Computed values

Task: estimate the PBEsol result for the (10-10) surface of Ru3PtGa4 (R-3m) (3.7 Å film).
Answer: surface energy 2.07 J/m2

Task: estimate the PET-OMat-S (machine-learned potential) result for the (010) face of Ag2SiTe3 (Cmc21) (thickness t = 3.8 Å).
Answer: surface energy 0.16 J/m2

Q: What does r²SCAN give for the (110) surface of RuPdGa2 (P4/mmm) (10.8 Å film)?
A: The surface energy is 1.42 J/m2.

Q: What does PBEsol give for the (100) face of RbO2F2 (C2/m) (thickness t = 6.7 Å)?
A: The surface energy is 0.03 J/m2.

Task: estimate the HSE06 result for the (10-10) face of Sc3IrRh2Sn3 (P-62m) (thickness t = 19.2 Å) (remark: doubtful: it includes the strain energy of another functional's geometry).
Answer: surface energy 1.49 J/m2

Task: estimate the r²SCAN result for the (110) face of SrSc4Zn5 (P4/mmm) (thickness t = 9.6 Å).
Answer: surface energy 1.12 J/m2

Task: estimate the r²SCAN result for the (11-20) face of Sr2PtAl (R3m) (thickness t = 6.5 Å).
Answer: surface energy 0.71 J/m2

Q: What does MS0 give for the (010) surface of Zr2PtGe (P21/m) (7.8 Å film) (remark: doubtful: it includes the strain energy of another functional's geometry)?
A: The surface energy is 1.91 J/m2.

Q: What does HSE06 give for the (11-20) face of BaPdZn2 (R3m) (thickness t = 8.8 Å) (remark: doubtful: it includes the strain energy of another functional's geometry)?
A: The surface energy is 0.69 J/m2.

Task: estimate the MACE-MPA-0 (machine-learned potential) result for the (100) surface of SrMgZnGa2 (I-4m2) (4.4 Å film).
Answer: surface energy 0.71 J/m2

Task: estimate the PET-MAD-S 1.6 (machine-learned potential) result for the (10-10) face of Sc2ZrAl6 (P6/mmm) (thickness t = 6.6 Å).
Answer: surface energy 1.34 J/m2

Task: estimate the SevenNet-0 (machine-learned potential) result for the (110) surface of TiRuCoAl (F-43m) (6.3 Å film).
Answer: surface energy 1.93 J/m2

Q: What does PBEsol give for the (110) face of TaW5Mo4 (P4/mmm) (thickness t = 8.9 Å)?
A: The surface energy is 3.33 J/m2.

Q: What does LDA give for the (010) surface of Ba3Ag2Sn2 (C2/m) (9.9 Å film)?
A: The surface energy is 0.84 J/m2.

Q: What does PBEsol give for the (110) face of In4PAs3 (Pmn21) (thickness t = 8.3 Å)?
A: The surface energy is 0.73 J/m2.

Q: What does PBEsol give for the (100) face of CdAs2 (P21/c) (thickness t = 9.6 Å)?
A: The surface energy is 0.33 J/m2.